Sn2SiGeO8 (Immm, orthorhombic) / GGA-PBE / hole eff. mass (directional harmonic avg.): 1.546 m_e / highest Γ-point phonon frequency of the simulation cell: 756.3 1/cm / mixing energy relative to SnGeO4 and SnSiO4 in the Cmmm structure: 3.829 meV/atom
In2SeS (Pmn2_1, orthorhombic), (100) face, 8.1 Å film / MS2 (remark: doubtful: it includes the strain energy of another functional's geometry) / surface energy: 0.21 J/m²
Pd5AuAl9 (P31m), far pair / r²SCAN / lattice constant a: 7.333 Å / unit cell dimension c: 10.37 Å / minimum distance between the two gold atoms: 5.186 Å
Ag (Fm-3m), Mn substituting for Ag, 1 in 27 / r²SCAN / total spin magnetic moment of the cell: 4.925 μB / largest atomic spin magnetic moment: 4.329 μB
SnGe3 (R3m, rhombohedral), neutral V_Sn, 28-atom cell, Sn-rich / WC (remark: doubtful: it includes the strain energy of another functional's geometry) / ΔE_f: 1.75 eV
MnSb (P6_3/mmc, hexagonal), (10-10) face, 10.3 Å film / vdW-DF2 / work function φ: 4.62 eV
1T-TiSe2 (P-3m1, trigonal), 2D sheet, 1 layer / LDA / work function φ: 5.53 eV
ScInN2 (C2/m, monoclinic), (010) face, 6.5 Å film / r²SCAN / surface energy: 2.20 J/m²